First-principles data

SiH₂Cl on NiSi(111) with mixed Ni/Si termination and a Me-amd precoverage of 1.9 per nm², 1.54 nm² cell, Me-amd: N,N'-dimethylacetamidinate by rev-vdW-DF2 (remark: this method missed its lab check on clean surfaces; the layer rearranges into a higher form than its reference, and a lower one may exist; the search may have missed a lower arrangement of the layer; the clean surface's cell may differ in width) → change in adsorption energy relative to the clean surface (positive = weaker binding) 0.00 eV
Ru(acac)2(CO)2 adsorbed on Al-terminated RuAl(100) precovered with 14.9 Al per nm², 1.61 nm² cell, acac: acetylacetonate by optB88-vdW//rev-vdW-DF2 (remark: the same calculation in rev-vdW-DF2 missed its lab check on clean surfaces; the program warned about an electronic state; an adsorbed state may be short-lived; the layer is metastable; the clean surface was searched harder than the layer; it binds differently on the clean surface) → change in adsorption energy relative to the clean surface (positive = weaker binding) 3.07 eV
SiH2I2 adsorbed on Ru/Si-terminated CsCl-type RuSi(110) precovered with 12.3 O per nm², 0.97 nm² cell by RPBE//rev-vdW-DF2 (remark: the same calculation in rev-vdW-DF2 missed its lab check on clean surfaces; the surface itself rearranges; the layer rearranges into a lower form than its reference; it may split as it lands; the search may have missed a lower arrangement of the layer; may include a further rebuilding of the surface; it binds differently on the clean surface) → change in adsorption energy relative to the clean surface (positive = weaker binding) 1.14 eV
Ru(CO)5 adsorbed on Ru(0001) precovered with 10.1 O per nm², 1.59 nm² cell by RPBE//rev-vdW-DF2 (remark: the same calculation in rev-vdW-DF2 missed its lab check on clean surfaces; an adsorbed state may be short-lived; a ligand is bound by another atom than usual; it may split as it lands) → change in adsorption energy relative to the clean surface (positive = weaker binding) 2.18 eV